DFT results

DFT (LDA) run on HfSe2 in P63mc finished: lowest optical-branch frequency at the BZ center (negative for an imaginary mode) = 16.35 1/cm